First-principles data

| formula | case | functional | remark | result |
|---|---|---|---|---|
| unsupported (211) nanosheet comprising 5 cationic layers of antipolar Pbca-HfO2 | indexed on a 10.0 × 5.2 × 5.0 Å cell, with 8 H2O taken up on each face per 89 Å² cell | r2SCAN+rVV10 | not checked against measurements | out-of-plane distance between metal-ion layers 1 and 2, numbered from each free surface and averaged over the two 2.931 Å; out-of-plane distance between metal-ion layers 2 and 3, numbered from each free surface and averaged over the two 2.934 Å |
| a free-standing (101) film of 5 cation layers cut from tetragonal (P42/nmc) Hf0.5Zr0.5O2 | indexed on a 3.6 × 3.6 × 5.2 Å cell, Hf and Zr in alternate planes, 2×1 cell, bare | r2SCAN+rVV10 | not checked against measurements | out-of-plane distance between metal-ion layers 1 and 2, numbered from each free surface and averaged over the two 2.891 Å; out-of-plane distance between metal-ion layers 2 and 3, numbered from each free surface and averaged over the two 2.936 Å |
| a free-standing (001) film of 6 cation layers cut from tetragonal (P42/nmc) ZrO2 | indexed on a 3.6 × 3.6 × 5.2 Å cell, at +3% biaxial strain, bare, held to its symmetry | r2SCAN+rVV10 | not checked against measurements; keeps its phase only while its symmetry is held | out-of-plane distance between metal-ion layers 1 and 2, numbered from each free surface and averaged over the two 2.609 Å; out-of-plane distance between metal-ion layers 2 and 3, numbered from each free surface and averaged over the two 2.600 Å; out-of-plane distance between metal-ion layers 3 and 4, numbered from each free surface and averaged over the two 2.592 Å |
| a free-standing (001) film of 6 cation layers cut from θ (C2/m) Al2O3 | indexed on a 11.8 × 2.9 × 5.6 Å cell, at -2% biaxial strain, bare | r2SCAN+rVV10 | not checked against measurements | out-of-plane distance between metal-ion layers 1 and 2, numbered from each free surface and averaged over the two 2.729 Å; out-of-plane distance between metal-ion layers 2 and 3, numbered from each free surface and averaged over the two 2.849 Å; out-of-plane distance between metal-ion layers 3 and 4, numbered from each free surface and averaged over the two 2.654 Å |
| a free-standing (110) film of 4 cation layers cut from rutile (P42/mnm) SnO2 | in-plane lattice relaxed, with areas as cut, bare | r2SCAN+rVV10 | not checked against measurements | out-of-plane distance between metal-ion layers 1 and 2, numbered from each free surface and averaged over the two 3.410 Å; out-of-plane distance between metal-ion layers 2 and 3, numbered from each free surface and averaged over the two 3.374 Å |
| 6-cation-layer free-standing (10-10) slab of hexagonal wurtzite ZnO (P63mc) | 2×1 cell, with 1 NH3 taken up on each face per 34 Å² cell | r2SCAN+rVV10 | not checked against measurements; sensitive to the arrangement of H | interlayer spacing between cation layers 1 and 2 (numbered from the surface with the higher vacuum level) 2.737 Å; interlayer spacing between cation layers 2 and 3 (numbered from the surface with the higher vacuum level) 2.790 Å; interlayer spacing between cation layers 3 and 4 (numbered from the surface with the higher vacuum level) 2.795 Å; interlayer spacing between cation layers 4 and 5 (numbered from the surface with the higher vacuum level) 2.790 Å; interlayer spacing between cation layers 5 and 6 (numbered from the surface with the higher vacuum level) 2.737 Å |
| freestanding 6-cation-layer (-201) slab cleaved from bulk C2/m β-Ga2O3 | indexed on a 12.2 × 3.0 × 5.8 Å cell, 2×1 cell, with 1 H2O taken up on each face per 45 Å² cell | r2SCAN+rVV10 | not checked against measurements | out-of-plane distance between metal-ion layers 1 and 2, numbered from each free surface and averaged over the two 1.644 Å; out-of-plane distance between metal-ion layers 2 and 3, numbered from each free surface and averaged over the two 2.918 Å; out-of-plane distance between metal-ion layers 3 and 4, numbered from each free surface and averaged over the two 1.846 Å |
| 6-cation-layer free-standing (10-10) slab of hexagonal wurtzite GaN (P63mc) | 2×1 cell, with 1 H2O taken up on each face per 33 Å² cell | r2SCAN+rVV10 | not checked against measurements | out-of-plane distance between metal-ion layers 1 and 2, numbered from each free surface and averaged over the two 2.759 Å; out-of-plane distance between metal-ion layers 2 and 3, numbered from each free surface and averaged over the two 2.753 Å; out-of-plane distance between metal-ion layers 3 and 4, numbered from each free surface and averaged over the two 2.755 Å |
| 10-cation-layer free-standing (11-20) slab of hexagonal wurtzite AlN (P63mc) | with 3 H2O taken up on each face per 27 Å² cell | r2SCAN+rVV10 | not checked against measurements | out-of-plane distance between metal-ion layers 1 and 2, numbered from each free surface and averaged over the two 2.370 Å; out-of-plane distance between metal-ion layers 2 and 3, numbered from each free surface and averaged over the two 1.583 Å; out-of-plane distance between metal-ion layers 3 and 4, numbered from each free surface and averaged over the two 1.534 Å; out-of-plane distance between metal-ion layers 4 and 5, numbered from each free surface and averaged over the two 1.558 Å; out-of-plane distance between metal-ion layers 5 and 6, numbered from each free surface and averaged over the two 1.545 Å |
| self-supporting (110)-cut sheet of tetragonal anatase (I41/amd) TiO2 made up of 6 layers of cations | bare | r2SCAN+rVV10 | not checked against measurements | out-of-plane distance between metal-ion layers 1 and 2, numbered from each free surface and averaged over the two 0.744 Å; out-of-plane distance between metal-ion layers 2 and 3, numbered from each free surface and averaged over the two 1.752 Å; out-of-plane distance between metal-ion layers 3 and 4, numbered from each free surface and averaged over the two 0.990 Å |